DFT results

amorphous SiO2 with 4.1 F per nm², reaction F* + Hf(MeCp)2Me(OMe) → Me* + Hf(MeCp)2F(OMe) (Hf(MeCp)2Me(OMe) = methoxo(methyl)bis(methylcyclopentadienyl)hafnium), 1.45 nm² cell, gas at 10 Pa
functional: transition-state theory on optB88-vdW//r²SCAN+rVV10
remark: r2SCAN+rVV10 missed its lab check on sticking probabilities; a lower path may exist; one patch of a glass that a learned potential made; the adsorbed molecule has a nearly broken bond; the slab has a lower form; with estimated vibrations
log10 of the site-normalized net reaction rate in s⁻¹ at 150 °C, with competing channels neglected: -7.5
log10 of the site-normalized net reaction rate in s⁻¹ at 250 °C, with competing channels neglected: -7.0
log10 of the site-normalized net reaction rate in s⁻¹ at 350 °C, with competing channels neglected: -6.6
log10 of the site-normalized net reaction rate in s⁻¹ at 450 °C, with competing channels neglected: -6.3

clean (111) facet of Cu, bis(ethylcyclopentadienyl)ruthenium adsorbed on a full inhibitor layer of 1,2-ethanedithiol (bound by ethanedithiol → C2H5S2* + ½ H2; 6.1 per nm²), 1.48 nm² supercell
functional: transition-state theory on optB88-vdW//r²SCAN+rVV10
remark: not checked against measurements; with estimated vibrations
E$_{a}$(molecular desorption, 250 °C) in the Arrhenius rate law: 0.77 eV
log10 of the molecular desorption rate constant in s⁻¹ at 150 °C: 9.1
log10 of the molecular desorption rate constant in s⁻¹ at 250 °C: 10.8
log10 of the molecular desorption rate constant in s⁻¹ at 350 °C: 12.0